Computed values

At the LDA level, the Ir-Co-Al compound IrCoAl2 in Fm-3m (fixed IrRhAl2 cell) shows a density of states within about 0.2 eV of the Fermi level of 0.484 states/eV per atom, a mean Fermi velocity of 3.318 10⁵ m/s and a largest spin moment on one atom of 0.000 μB.

According to HSE06, the Y-Ti compound YTi3 in P6_3/mmc (fixed YZr3 cell) has a density of states within about 0.2 eV of the Fermi level of 0.977 states/eV per atom.

At the HSE06 level, the strontium nickel antimonide SrNi2Sb2 in P-3m1 shows a density of states within about 0.2 eV of the Fermi level of 0.459 states/eV per atom.

According to HSE06, B2CCaPt2 in I4/mmm (fixed SrPt2B2C cell) has a density of states within about 0.2 eV of the Fermi level of 0.113 states/eV per atom.

At the mTASK level, the niobium vanadium boride NbVB8 in C2/m shows a density of states within about 0.2 eV of the Fermi level of 0.283 states/eV per atom.

At the optB88-vdW level, MoRuSi in I4mm shows a density of states within about 0.2 eV of the Fermi level of 0.622 states/eV per atom and a mean Fermi velocity of 3.663 10⁵ m/s.

At the HSE06 level, the Nb-Au-Al compound NbAuAl in P6_3/mmc shows a density of states within about 0.2 eV of the Fermi level of 0.434 states/eV per atom.

According to MS-B86bl, AsBi2Ga2In in I-4m2 has a density of states within about 0.2 eV of the Fermi level of 0.117 states/eV per atom.

At the OFR2 level, the Zr-Pt-Rh-Zn compound Zr3Pt2RhZn3 in P-62m shows a density of states within about 0.2 eV of the Fermi level of 0.691 states/eV per atom.

At the AM05 level, NiZnAl in P42/mmc shows a density of states within about 0.2 eV of the Fermi level of 0.361 states/eV per atom.

According to LDA, the Ba-Zn-In-Ga compound BaZnInGa2 in Imm2 has a density of states within about 0.2 eV of the Fermi level of 0.355 states/eV per atom.

According to r2SCAN+D3(BJ), the Mg-La-Sc-Cd compound MgLaScCd in F-43m (uniaxial strain ε = -1% along [100]) has a density of states within about 0.2 eV of the Fermi level of 1.108 states/eV per atom, a mean Fermi velocity of 2.627 10⁵ m/s, an energy relative to the unstrained cell of 0.440 meV/atom and a uniaxial stress, positive in tension of -0.569 GPa.

At the HSE06 level, HfTa2C3 in Immm shows a density of states within about 0.2 eV of the Fermi level of 0.232 states/eV per atom, a shear modulus (Hill average) of 237.4 GPa, a Young's modulus (Hill average) of 570.1 GPa, a Poisson's ratio (Hill average) of 0.201, a longitudinal speed of sound in a polycrystal of 6.739 km/s and a transverse speed of sound in a polycrystal of 4.122 km/s.

At the r2SCAN level, Cu2GeS3 in Imm2 (+2.4% uniaxial strain along [001], other dimensions held) shows a density of states within about 0.2 eV of the Fermi level of 0.066 states/eV per atom, an energy relative to the unstrained cell of 3.570 meV/atom and a uniaxial stress, positive in tension of 2.551 GPa.

According to TPSS, InZn in Fd-3m has a density of states within about 0.2 eV of the Fermi level of 0.382 states/eV per atom.

At the HSE06 level, the Ba-Pd-Ag compound BaPdAg2 in R-3m shows a density of states within about 0.2 eV of the Fermi level of 0.381 states/eV per atom and a mean Fermi velocity of 6.984 10⁵ m/s.

According to PBEsol, TiTa2C2 in Immm has a density of states within about 0.2 eV of the Fermi level of 0.472 states/eV per atom, a shear modulus (Hill average) of 125.9 GPa, a Young's modulus (Hill average) of 319.3 GPa, a Poisson's ratio (Hill average) of 0.268, a longitudinal speed of sound in a polycrystal of 5.867 km/s and a transverse speed of sound in a polycrystal of 3.304 km/s.

At the PBEsol+SOC level, yttrium nickelate in R-3c (fixed LaNiO3 cell) shows a density of states within about 0.2 eV of the Fermi level of 0.342 states/eV per atom, a largest spin moment on one atom of 0.485 μB and a largest orbital moment on one atom, in size of 0.045 μB. Measurements on unstrained YNiO3 (monoclinic perovskite, P21/c) find an ordered moment of 0.7 μB (for Ni, Ni4+ site of charge-disproportionated structure).

At the r2SCAN level, the Hf-Ti-Nb-In compound HfTiNbIn in P4mm shows a density of states within about 0.2 eV of the Fermi level of 0.913 states/eV per atom and a mean Fermi velocity of 3.506 10⁵ m/s.

According to HISS, Au2Ni4In2BC in I4/mmm has a density of states within about 0.2 eV of the Fermi level of 0.244 states/eV per atom.

At the PBEsol level, MnNi2 in C2/m (remark: not the ground state) shows a density of states within about 0.2 eV of the Fermi level of 1.207 states/eV per atom, a spin polarisation near the Fermi level of 24.26 %, a shear modulus (Hill average) of 89.71 GPa, a Young's modulus (Hill average) of 229.8 GPa, a largest spin moment on one atom of 3.042 μB and a Poisson's ratio (Hill average) of 0.281.

At the r2SCAN+rVV10 level, the hafnium palladium nitride Hf2PdN in R-3m shows a density of states within about 0.2 eV of the Fermi level of 0.527 states/eV per atom and a mean Fermi velocity of 4.305 10⁵ m/s.

At the rVV10 level, Cu2PbCl6 in R3 shows a density of states within about 0.2 eV of the Fermi level of 0.751 states/eV per atom, a shear modulus (Hill average) of 5.38 GPa, a Young's modulus (Hill average) of 14.70 GPa, an elastic constant C11 of 32.10 GPa, an elastic constant C12 of 20.84 GPa and an elastic constant C13 of 10.25 GPa.

According to LDA, the V-Cu compound VCu2 in Immm (fixed VNi2 cell) has a density of states within about 0.2 eV of the Fermi level of 0.819 states/eV per atom and a mean Fermi velocity of 2.614 10⁵ m/s.